Q: What does r2SCAN on HSE06 geometries give for Re on Ga's site in wurtzite GaN in P63mc (charge +1, spin 1/2, about Cs symmetry, nucleus: Ga with 4 N at 1.93 to 1.97 Å, 3.15 Å from the atom with the most spin) (remark: the isotropic part lacks core polarization; in a test radical the isotropic part was over 25% off the all-electron value)?
A: The A_iso(⁶⁹Ga) is -9.61 MHz and the b(⁶⁹Ga) (axial hf term, A∥ = a + 2b) is 0.33 MHz.

Task: estimate the PBEsol on HSE06 geometries result for Ga on As's site next to a vacancy of As in zinc-blende GaAs in F-43m (charge +2, spin 1/2, about Cs symmetry, nucleus: Ga with 1 Ga at 2.45 Å and 3 As at 2.47 to 2.50 Å, 2.45 Å from the atom with the most spin) (remark: probably depends on the cell's size; the isotropic part lacks core polarization).
Answer: A_iso(⁶⁹Ga) -27.8 MHz and b(⁶⁹Ga) (axial hf term, A∥ = a + 2b) 0.41 MHz

Q: What does DD-PBE0 on HSE06 geometries give for a Hg dopant on a Ga site in β-Ga2O3 in C2/m, no. 12 (charge 0, spin 1/2, on the Ga site with 6 O at a mean 2.00 Å, about C1 symmetry, nucleus: Ga with 6 O at 1.94 to 2.04 Å, 3.13 Å from the atom with the most spin) (remark: the isotropic part lacks core polarization)?
A: The A_iso(⁶⁹Ga) is -23.2 MHz and the b(⁶⁹Ga) (axial hf term, A∥ = a + 2b) is -0.29 MHz.

Task: estimate the PBEsol on HSE06 geometries result for a Li dopant on a Ga site in zinc-blende GaP (charge -1, spin 1/2, about C3v symmetry, nucleus: Ga with 4 P at 2.34 to 2.38 Å, 2.34 Å from the atom with the most spin, mean of 3 alike) (remark: the isotropic part lacks core polarization).
Answer: A_iso(⁶⁹Ga) -24.0 MHz and b(⁶⁹Ga) (axial hf term, A∥ = a + 2b) 2.04 MHz

Q: What does DD-PBE0 on HSE06 geometries give for a Ga dopant on a P site in ZB InP (charge +3, spin 1/2, about Cs symmetry, nucleus: Ga with 1 P at 2.67 Å and 3 In at 2.78 to 3.02 Å, part of the defect and with the most spin) (remark: this charge is never the stable one; the isotropic part lacks core polarization)?
A: The A_iso(⁶⁹Ga) is -211 MHz and the b(⁶⁹Ga) (axial hf term, A∥ = a + 2b) is 79.3 MHz.